DFT results

PBEsol gives Rh3Pd (P4/mmm) a V/N of 13.8 Å3/atom.